- trigonal Ni₂ScP₂ (P3̄m1, no. 164): LDA formation energy -1.00 eV per atom